magnesium metavanadate in C2/m, at 10 GPa
functional: GLLB-SC
hole mass (harmonic mean over directions): 2.804 m_e